Calculated properties

* gaseous Ru(NH3), name: ammineruthenium: binary-encounter-Bethe (BEB) theory on G0W0 levels//ωB97X-D3(BJ) (remark: not checked against measurements; a ground state's spin is unsure) total electron-impact ionization cross section at 8 eV 1.65 Å², total electron-impact ionization cross section at 10 eV 3.04 Å², total electron-impact ionization cross section at 12 eV 4.41 Å², total electron-impact ionization cross section at 15 eV 6.10 Å², total electron-impact ionization cross section at 20 eV 8.19 Å², total electron-impact ionization cross section at 30 eV 10.6 Å²
* gaseous HfHCl2, name: dichlorohydridohafnium: binary-encounter-Bethe (BEB) theory on G0W0 levels//ωB97X-D3(BJ) (remark: not checked against measurements) total electron-impact ionization cross section at 8 eV 0.00863 Å², total electron-impact ionization cross section at 10 eV 0.269 Å², total electron-impact ionization cross section at 12 eV 0.607 Å², total electron-impact ionization cross section at 15 eV 2.43 Å², total electron-impact ionization cross section at 20 eV 5.55 Å², total electron-impact ionization cross section at 30 eV 9.21 Å²
* gaseous La(iPr-fmd), name: (N,N'-diisopropylformamidinato)lanthanum: binary-encounter-Bethe (BEB) theory on G0W0 levels//ωB97X-D3(BJ) (remark: not checked against measurements; a ground state's spin is unsure) total electron-impact ionization cross section at 8 eV 5.01 Å², total electron-impact ionization cross section at 10 eV 7.12 Å², total electron-impact ionization cross section at 12 eV 8.91 Å², total electron-impact ionization cross section at 15 eV 12.3 Å², total electron-impact ionization cross section at 20 eV 18.4 Å², total electron-impact ionization cross section at 30 eV 26.6 Å²
* gaseous FeCpEt(CO), name: carbonyl(cyclopentadienyl)(ethyl)iron: binary-encounter-Bethe (BEB) theory on G0W0 levels//ωB97X-D3(BJ) (remark: not checked against measurements; a ground state's spin is unsure) total electron-impact ionization cross section at 8 eV 0.125 Å², total electron-impact ionization cross section at 10 eV 0.900 Å², total electron-impact ionization cross section at 12 eV 1.96 Å², total electron-impact ionization cross section at 15 eV 4.10 Å², total electron-impact ionization cross section at 20 eV 9.07 Å², total electron-impact ionization cross section at 30 eV 16.7 Å²
* gaseous SePh2, name: diphenylselenium: binary-encounter-Bethe (BEB) theory on G0W0 levels//ωB97X-D3(BJ) (remark: not checked against measurements) total electron-impact ionization cross section at 8 eV 0.0578 Å², total electron-impact ionization cross section at 10 eV 0.967 Å², total electron-impact ionization cross section at 12 eV 2.92 Å², total electron-impact ionization cross section at 15 eV 6.80 Å², total electron-impact ionization cross section at 20 eV 13.8 Å², total electron-impact ionization cross section at 30 eV 23.9 Å²
* gaseous SiCl(NMe2)2, name: chlorobis(dimethylamido)silicon: binary-encounter-Bethe (BEB) theory on G0W0 levels//ωB97X-D3(BJ) (remark: not checked against measurements) total electron-impact ionization cross section at 8 eV 0.0585 Å², total electron-impact ionization cross section at 10 eV 0.577 Å², total electron-impact ionization cross section at 12 eV 1.49 Å², total electron-impact ionization cross section at 15 eV 3.88 Å², total electron-impact ionization cross section at 20 eV 9.22 Å², total electron-impact ionization cross section at 30 eV 16.8 Å²
* gaseous CH2OMe, name: methoxymethyl radical: binary-encounter-Bethe (BEB) theory on G0W0 levels//ωB97X-D3(BJ) (remark: not checked against measurements) total electron-impact ionization cross section at 8 eV 0.0251 Å², total electron-impact ionization cross section at 10 eV 0.221 Å², total electron-impact ionization cross section at 12 eV 0.409 Å², total electron-impact ionization cross section at 15 eV 0.964 Å², total electron-impact ionization cross section at 20 eV 2.38 Å², total electron-impact ionization cross section at 30 eV 4.79 Å²
* gaseous IrCp(vtms)(CO), name: carbonyl(cyclopentadienyl)(vinyltrimethylsilane)iridium: binary-encounter-Bethe (BEB) theory on G0W0 levels//ωB97X-D3(BJ) (remark: not checked against measurements) total electron-impact ionization cross section at 8 eV 0.111 Å², total electron-impact ionization cross section at 10 eV 1.22 Å², total electron-impact ionization cross section at 12 eV 3.41 Å², total electron-impact ionization cross section at 15 eV 7.83 Å², total electron-impact ionization cross section at 20 eV 16.9 Å², total electron-impact ionization cross section at 30 eV 29.7 Å²
* gaseous Ru(EtCp)Me(CO), name: carbonyl(ethylcyclopentadienyl)(methyl)ruthenium: binary-encounter-Bethe (BEB) theory on Hartree-Fock orbitals with an ωB97M-V threshold (remark: not checked against measurements) total electron-impact ionization cross section at 8 eV 0.0941 Å², total electron-impact ionization cross section at 10 eV 0.759 Å²
* gaseous Ni(PH3), name: (phosphine)nickel: binary-encounter-Bethe (BEB) theory on G0W0 levels//ωB97X-D3(BJ) (remark: not checked against measurements) total electron-impact ionization cross section at 8 eV 0.732 Å², total electron-impact ionization cross section at 10 eV 1.58 Å², total electron-impact ionization cross section at 12 eV 2.35 Å², total electron-impact ionization cross section at 15 eV 3.68 Å², total electron-impact ionization cross section at 20 eV 5.84 Å², total electron-impact ionization cross section at 30 eV 8.69 Å²
* gaseous RhCp(CO)(thf), name: carbonyl(cyclopentadienyl)(tetrahydrofuran)rhodium: binary-encounter-Bethe (BEB) theory on G0W0 levels//ωB97X-D3(BJ) (remark: not checked against measurements) total electron-impact ionization cross section at 8 eV 0.644 Å², total electron-impact ionization cross section at 10 eV 2.14 Å², total electron-impact ionization cross section at 12 eV 3.93 Å², total electron-impact ionization cross section at 15 eV 7.60 Å², total electron-impact ionization cross section at 20 eV 14.9 Å², total electron-impact ionization cross section at 30 eV 25.6 Å²
* gaseous Al(PH3), name: (phosphine)aluminium: binary-encounter-Bethe (BEB) theory on G0W0 levels//ωB97X-D3(BJ) (remark: not checked against measurements) total electron-impact ionization cross section at 8 eV 1.23 Å², total electron-impact ionization cross section at 10 eV 2.51 Å², total electron-impact ionization cross section at 12 eV 3.69 Å², total electron-impact ionization cross section at 15 eV 5.30 Å², total electron-impact ionization cross section at 20 eV 7.62 Å², total electron-impact ionization cross section at 30 eV 9.89 Å²
* gaseous IrCp(thf), name: (cyclopentadienyl)(tetrahydrofuran)iridium: binary-encounter-Bethe (BEB) theory on Hartree-Fock orbitals with an ωB97M-V threshold (remark: not checked against measurements; a ground state's spin is unsure) total electron-impact ionization cross section at 8 eV 0.943 Å², total electron-impact ionization cross section at 10 eV 2.36 Å², total electron-impact ionization cross section at 12 eV 4.14 Å²
* gaseous La(OH)2, name: dihydroxolanthanum: binary-encounter-Bethe (BEB) theory on G0W0 levels//ωB97X-D3(BJ) (remark: not checked against measurements) total electron-impact ionization cross section at 8 eV 1.75 Å², total electron-impact ionization cross section at 10 eV 2.61 Å², total electron-impact ionization cross section at 12 eV 3.47 Å², total electron-impact ionization cross section at 15 eV 4.90 Å², total electron-impact ionization cross section at 20 eV 6.84 Å², total electron-impact ionization cross section at 30 eV 9.06 Å²
* gaseous Hf(NH2)(NMe2)3, name: amidotris(dimethylamido)hafnium: binary-encounter-Bethe (BEB) theory on G0W0 levels//ωB97X-D3(BJ) (remark: not checked against measurements) total electron-impact ionization cross section at 8 eV 0.0140 Å², total electron-impact ionization cross section at 10 eV 1.21 Å², total electron-impact ionization cross section at 12 eV 2.86 Å², total electron-impact ionization cross section at 15 eV 6.34 Å², total electron-impact ionization cross section at 20 eV 14.0 Å², total electron-impact ionization cross section at 30 eV 24.6 Å²
* gaseous Nb(NMe2)3, name: tris(dimethylamido)niobium: binary-encounter-Bethe (BEB) theory on Hartree-Fock orbitals with an ωB97M-V threshold (remark: not checked against measurements) total electron-impact ionization cross section at 8 eV 0.417 Å²
* gaseous Cu(acac)(CNMe), name: (acetylacetonato)(methyl isocyanide)copper: binary-encounter-Bethe (BEB) theory on Hartree-Fock orbitals with an ωB97M-V threshold (remark: not checked against measurements; its ionization threshold is unsure) total electron-impact ionization cross section at 8 eV 0.0560 Å²
* gaseous Ta(OH)2, name: dihydroxotantalum: binary-encounter-Bethe (BEB) theory on G0W0 levels//ωB97X-D3(BJ) (remark: not checked against measurements; a ground state's spin is unsure) total electron-impact ionization cross section at 8 eV 0.422 Å², total electron-impact ionization cross section at 10 eV 1.45 Å², total electron-impact ionization cross section at 12 eV 2.31 Å², total electron-impact ionization cross section at 15 eV 3.78 Å², total electron-impact ionization cross section at 20 eV 5.88 Å², total electron-impact ionization cross section at 30 eV 8.39 Å²
* gaseous Rh(acac)(cod), name: (acetylacetonato)(1,5-cyclooctadiene)rhodium: binary-encounter-Bethe (BEB) theory on G0W0 levels//ωB97X-D3(BJ) (remark: not checked against measurements) total electron-impact ionization cross section at 8 eV 0.138 Å², total electron-impact ionization cross section at 10 eV 1.62 Å², total electron-impact ionization cross section at 12 eV 3.88 Å², total electron-impact ionization cross section at 15 eV 8.82 Å², total electron-impact ionization cross section at 20 eV 18.6 Å², total electron-impact ionization cross section at 30 eV 32.6 Å²
* gaseous RhCp(C2Me2), name: (2-butyne)(cyclopentadienyl)rhodium: binary-encounter-Bethe (BEB) theory on Hartree-Fock orbitals with an ωB97M-V threshold (remark: not checked against measurements) total electron-impact ionization cross section at 8 eV 0.0596 Å², total electron-impact ionization cross section at 10 eV 1.06 Å², total electron-impact ionization cross section at 12 eV 2.46 Å²
* gaseous Nb(NtBu)Cl, name: (tert-butylimido)chloroniobium: binary-encounter-Bethe (BEB) theory on G0W0 levels//ωB97X-D3(BJ) (remark: not checked against measurements) total electron-impact ionization cross section at 8 eV 0.196 Å², total electron-impact ionization cross section at 10 eV 0.831 Å², total electron-impact ionization cross section at 12 eV 1.97 Å², total electron-impact ionization cross section at 15 eV 5.03 Å², total electron-impact ionization cross section at 20 eV 10.5 Å², total electron-impact ionization cross section at 30 eV 17.6 Å²
* gaseous Ni(Me-amd)2, name: bis(N,N'-dimethylacetamidinato)nickel: binary-encounter-Bethe (BEB) theory on G0W0 levels//ωB97X-D3(BJ) (remark: not checked against measurements) total electron-impact ionization cross section at 8 eV 0.283 Å², total electron-impact ionization cross section at 10 eV 1.36 Å², total electron-impact ionization cross section at 12 eV 2.95 Å², total electron-impact ionization cross section at 15 eV 6.23 Å², total electron-impact ionization cross section at 20 eV 13.8 Å², total electron-impact ionization cross section at 30 eV 24.9 Å²
* gaseous HfMe(NMe2), name: (dimethylamido)(methyl)hafnium: binary-encounter-Bethe (BEB) theory on G0W0 levels//ωB97X-D3(BJ) (remark: not checked against measurements; the spin-orbit correction may lower a closed shell slightly too much) total electron-impact ionization cross section at 8 eV 1.06 Å², total electron-impact ionization cross section at 10 eV 2.30 Å², total electron-impact ionization cross section at 12 eV 3.71 Å², total electron-impact ionization cross section at 15 eV 5.92 Å², total electron-impact ionization cross section at 20 eV 9.84 Å², total electron-impact ionization cross section at 30 eV 14.8 Å²
* gaseous Ir(acac)2, name: bis(acetylacetonato)iridium: binary-encounter-Bethe (BEB) theory on G0W0 levels//ωB97X-D3(BJ) (remark: not checked against measurements) total electron-impact ionization cross section at 8 eV 0.343 Å², total electron-impact ionization cross section at 10 eV 1.88 Å², total electron-impact ionization cross section at 12 eV 3.90 Å², total electron-impact ionization cross section at 15 eV 7.75 Å², total electron-impact ionization cross section at 20 eV 16.2 Å², total electron-impact ionization cross section at 30 eV 28.2 Å²
* gaseous ScF2, name: scandium difluoride: binary-encounter-Bethe (BEB) theory on G0W0 levels//ωB97X-D3(BJ) (remark: not checked against measurements) total electron-impact ionization cross section at 8 eV 0.153 Å², total electron-impact ionization cross section at 10 eV 0.462 Å², total electron-impact ionization cross section at 12 eV 0.722 Å², total electron-impact ionization cross section at 15 eV 1.13 Å², total electron-impact ionization cross section at 20 eV 2.36 Å², total electron-impact ionization cross section at 30 eV 4.01 Å²
* gaseous TaF(NH2), name: amidofluorotantalum: binary-encounter-Bethe (BEB) theory on G0W0 levels//ωB97X-D3(BJ) (remark: not checked against measurements; a ground state's spin is unsure) total electron-impact ionization cross section at 8 eV 0.254 Å², total electron-impact ionization cross section at 10 eV 1.18 Å², total electron-impact ionization cross section at 12 eV 2.08 Å², total electron-impact ionization cross section at 15 eV 3.32 Å², total electron-impact ionization cross section at 20 eV 5.33 Å², total electron-impact ionization cross section at 30 eV 7.82 Å²
* gaseous MnCp(CO)(NCMe), name: (acetonitrile)(carbonyl)(cyclopentadienyl)manganese: binary-encounter-Bethe (BEB) theory on G0W0 levels//ωB97X-D3(BJ) (remark: not checked against measurements; a ground state's spin is unsure) total electron-impact ionization cross section at 8 eV 0.653 Å², total electron-impact ionization cross section at 10 eV 1.82 Å², total electron-impact ionization cross section at 12 eV 3.04 Å², total electron-impact ionization cross section at 15 eV 5.66 Å², total electron-impact ionization cross section at 20 eV 11.0 Å², total electron-impact ionization cross section at 30 eV 19.1 Å²
* gaseous Sn(MeCp)2, name: bis(methylcyclopentadienyl)tin: binary-encounter-Bethe (BEB) theory on G0W0 levels//ωB97X-D3(BJ) (remark: not checked against measurements) total electron-impact ionization cross section at 8 eV 0.125 Å², total electron-impact ionization cross section at 10 eV 1.81 Å², total electron-impact ionization cross section at 12 eV 3.96 Å², total electron-impact ionization cross section at 15 eV 8.17 Å², total electron-impact ionization cross section at 20 eV 16.0 Å², total electron-impact ionization cross section at 30 eV 26.8 Å²
* gaseous Ti(NEtMe)3, name: tris(ethylmethylamido)titanium: binary-encounter-Bethe (BEB) theory on G0W0 levels//ωB97X-D3(BJ) (remark: not checked against measurements) total electron-impact ionization cross section at 8 eV 0.217 Å², total electron-impact ionization cross section at 10 eV 1.48 Å², total electron-impact ionization cross section at 12 eV 3.03 Å², total electron-impact ionization cross section at 15 eV 7.04 Å², total electron-impact ionization cross section at 20 eV 15.8 Å², total electron-impact ionization cross section at 30 eV 28.3 Å²
* gaseous CrF, name: chromium monofluoride: binary-encounter-Bethe (BEB) theory on G0W0 levels//ωB97X-D3(BJ) (remark: not checked against measurements) total electron-impact ionization cross section at 8 eV 0.00317 Å², total electron-impact ionization cross section at 10 eV 0.224 Å², total electron-impact ionization cross section at 12 eV 0.591 Å², total electron-impact ionization cross section at 15 eV 1.29 Å², total electron-impact ionization cross section at 20 eV 2.44 Å², total electron-impact ionization cross section at 30 eV 3.91 Å²
* gaseous Ga(dmae), name: (2-dimethylaminoethoxo)gallium: binary-encounter-Bethe (BEB) theory on G0W0 levels//ωB97X-D3(BJ) (remark: not checked against measurements) total electron-impact ionization cross section at 8 eV 0.0157 Å², total electron-impact ionization cross section at 10 eV 0.548 Å², total electron-impact ionization cross section at 12 eV 1.47 Å², total electron-impact ionization cross section at 15 eV 3.19 Å², total electron-impact ionization cross section at 20 eV 7.05 Å², total electron-impact ionization cross section at 30 eV 12.8 Å²
* gaseous Ru(chd), name: (1,3-cyclohexadiene)ruthenium: binary-encounter-Bethe (BEB) theory on G0W0 levels//ωB97X-D3(BJ) (remark: not checked against measurements) total electron-impact ionization cross section at 8 eV 0.787 Å², total electron-impact ionization cross section at 10 eV 2.50 Å², total electron-impact ionization cross section at 12 eV 4.45 Å², total electron-impact ionization cross section at 15 eV 7.84 Å², total electron-impact ionization cross section at 20 eV 13.2 Å², total electron-impact ionization cross section at 30 eV 20.2 Å²